Computed values

crystal	space group	system	theory	remark	interaction energy of the pair (negative for attraction) [eV]
intermetallic Cr7Co	Im-3m, cubic	far configuration	r2SCAN	doubtful: the cells may be in different spin or electronic states, so their differences needn't come from the stated change	3.708
Na6P2SbSe7	R3m, rhombohedral	far configuration	HSE12s	doubtful: it includes the strain energy of another functional's geometry	-0.175
intermetallic Ag8Al7Sn	R-3m, rhombohedral	middle dopant pair	PBEsol	doubtful	-0.015
intermetallic Nb2PtRh5	P4/mmm, tetragonal	far configuration	rev-vdW-DF2	doubtful: it includes the strain energy of another functional's geometry	0.071
Mo10B5C	Cmme	middle pair	r2SCAN	doubtful: the cell, or its vacuum, may be too small for this result	0.053
InSn5O3F3Br3	P1, triclinic	middle dopant pair	PET-OMat-S (machine-learned potential)	-	-0.101
Mg2Ac4Ni2O11N	Pm, monoclinic	dopants on nearby sites	PET-OMat-S (machine-learned potential)	-	-4.013
Mg4Sc4Sn4PN11	P1, triclinic	dopants on nearby sites	r2SCAN+D3(BJ)	doubtful: the reference from which the result counts may be unsound	0.149
gallium bismuth selenide Ga8BiSe7	Aem2, orthorhombic	far configuration	vdW-DF	doubtful: it includes the strain energy of another functional's geometry	-0.028
Co13Au2Ni12	I4/mmm	far pair	PET-OMat-S (machine-learned potential)	-	-0.196
titanium aluminum sulfide Ti8AlS9	R3m, rhombohedral	far configuration	PBEsol	doubtful: the cell, or its vacuum, may be too small for this result	-0.025
intermetallic Zr2MgTi5Ru4	Imma, orthorhombic	far configuration	HSE06	doubtful: it includes the strain energy of another functional's geometry	0.168